AgCu2Al (P4mm), neutral silver antisite on the copper site (Ag_Cu) (8-fold site), 32-atom cell, from the pure elements
functional: LDA
remark: doubtful: it includes the strain energy of another functional's geometry
formation energy: 0.19 eV

La2Rh3AuGa4 (P-4m2), neutral oxygen in an interstitial position (O_i), 30-atom cell, from the pure elements
functional: optB88-vdW
remark: doubtful: it includes the strain energy of another functional's geometry
formation energy: -3.18 eV

RuIrCu2Al8 (P422), neutral vacant iridium site (Va_Ir), 48-atom cell, from the pure elements
functional: LDA
remark: doubtful: it includes the strain energy of another functional's geometry
formation energy: 2.64 eV

MgNi2Al (Fm-3m), neutral carbon in an interstitial position (C_i), 32-atom cell, from the pure elements
functional: PET-OMat-S (machine-learned potential)
formation energy: 2.16 eV

TaNb4CN4 (I4mm), neutral vacant nitrogen site (Va_N) (site 3 of 4), 50-atom cell, from the pure elements
functional: PET-MAD-S 1.6 (machine-learned potential)
formation energy: 1.58 eV

LaNiGe (P4/nmm), neutral vacant germanium site (Va_Ge), 24-atom cell, from the pure elements
functional: PET-MAD-S 1.6 (machine-learned potential)
formation energy: 2.61 eV

Ta3W3Mo (Cm), neutral vacant tantalum site (Va_Ta) (site 1 of 3), 28-atom cell, from the pure elements
functional: GGA-PBEsol
formation energy: 3.76 eV

La5Ru3Ga2 (I213), neutral Ru-on-La antisite (4-fold site), 40-atom cell, from the pure elements
functional: PET-OMAD-S (machine-learned potential)
formation energy: 2.22 eV

La4RuGa2 (P1), neutral Ru-on-La antisite (site 4 of 8), 28-atom cell, from the pure elements
functional: GGA-PBEsol
remark: doubtful: a reported test of magnetic order or of stability may not show what is said of it
formation energy: 1.58 eV

Sr2FeO3 (Immm), neutral vacant iron site (Va_Fe), 30-atom cell, from the pure elements
functional: HSE
remark: doubtful: it includes the strain energy of another functional's geometry
formation energy: 1.80 eV

ordered In0.75Al0.25P0.75Sb0.25 (Pm), neutral aluminum antisite on the indium site (Al_In) (next to 4 P), 32-atom cell, from the pure elements
functional: GGA-PBEsol
formation energy: -0.31 eV

GaAl7N4P4 (Cm), neutral N vacancy (site 1 of 4), 48-atom cell, from the pure elements
functional: GGA-PBEsol
formation energy: 3.80 eV

W2Mo2S5Te3 (P3m1), neutral S-on-Te antisite (site 2 of 3), 48-atom cell, from the pure elements
functional: HSE
remark: doubtful: it includes the strain energy of another functional's geometry
formation energy: -1.26 eV

La2VRh3As4 (P-4m2), neutral hydrogen in an interstitial position (H_i), 30-atom cell, from the pure elements
functional: MACE-MPA-0 (machine-learned potential)
formation energy: -0.19 eV

ordered Ga0.25Al0.75As (R3m), neutral vacant aluminum site (Va_Al) (site 2 of 6), 48-atom cell, from the pure elements
functional: r²SCAN+rVV10
formation energy: 4.56 eV

Nb6Mo5Pt (C2/m), neutral niobium antisite on the molybdenum site (Nb_Mo) (site 3 of 3), 24-atom cell, from the pure elements
functional: mBEEF
remark: doubtful: it includes the strain energy of another functional's geometry
formation energy: 0.08 eV

Zr6IrSb2 (P31m), neutral vacant antimony site (Va_Sb), 27-atom cell, from the pure elements
functional: r²SCAN+SOC
formation energy: 4.58 eV

K3AuSe2 (R-3c), neutral selenium self-interstitial (Se_i), 24-atom cell, from the pure elements
functional: r²SCAN
formation energy: 0.48 eV

VWGeSi3 (Amm2), neutral Ge vacancy, 36-atom cell, from the pure elements
functional: r²SCAN
formation energy: 2.22 eV

Cu4GaP10 (R3m), neutral copper self-interstitial (Cu_i), 30-atom cell, from the pure elements
functional: r²SCAN
formation energy: 0.09 eV

La6RhZn2 (P-62m), neutral rhodium self-interstitial (Rh_i), 27-atom cell, from the pure elements
functional: AM05
remark: doubtful: it includes the strain energy of another functional's geometry
formation energy: -1.20 eV

CuIn2AsTe2 (I-4m2), neutral Cu-on-In antisite, 30-atom cell, from the pure elements
functional: PBEsol+D3(BJ)
remark: doubtful: it includes the strain energy of another functional's geometry
formation energy: 1.72 eV

ordered Ge0.4375Si0.5625 (Cm), neutral vacant silicon site (Va_Si) (site 7 of 9), 48-atom cell, Ge-rich
functional: GGA-PBEsol
remark: doubtful: it relaxed to a cell whose proportions differ from the given one's by over 8%
formation energy: 3.19 eV

In3Ga3As2Sb4 (P3m1), neutral vacant indium site (Va_In) (site 1 of 3), 36-atom cell, from the pure elements
functional: GGA-PBEsol
formation energy: 1.34 eV

NaAuSe2 (P21/c), neutral O interstitial, 32-atom cell, from the pure elements
functional: r²SCAN
formation energy: -0.78 eV

Pd3Al (P4/mbm), neutral hydrogen in an interstitial position (H_i), 32-atom cell, Al-rich
functional: PET-OMat-S (machine-learned potential)
formation energy: -0.28 eV

ZrNb2Al (P4/mmm), neutral Nb interstitial, 32-atom cell, from the pure elements
functional: r²SCAN+SOC
remark: doubtful: it includes the strain energy of another functional's geometry
formation energy: 2.03 eV

ordered AlAs0.5Sb0.5 (P3m1), neutral vacant antimony site (Va_Sb) (site 1 of 2), 32-atom cell, from the pure elements
functional: r²SCAN+D3(BJ)-ATM
formation energy: 3.71 eV

Lu2ZnO4 (C2/m), neutral O vacancy (site 2 of 4), 28-atom cell, from the pure elements
functional: r²SCAN+D3(BJ)
formation energy: 5.48 eV

Sb6STe8 (Cm), neutral vacant tellurium site (Va_Te) (site 5 of 5), 30-atom cell, from the pure elements
functional: r²SCAN+D3(BJ)-ATM
formation energy: 1.50 eV

Na2ScCrSe4 (P2/m), neutral vacant sodium site (Va_Na) (site 2 of 2), 32-atom cell, from the pure elements
functional: MACE-MPA-0 (machine-learned potential)
formation energy: 2.07 eV

La3TlC (Pm-3m), neutral C vacancy, 35-atom cell, from the pure elements
functional: r²SCAN
formation energy: 0.14 eV